{"compound": "ZrTiCoNiGe₂", "space_group": "Pm", "method": "r2SCAN meta-GGA", "average distance from Zr to its 16 nearest neighbors [Å]": 2.991, "average distance from Ti to its 16 nearest neighbors [Å]": 2.985}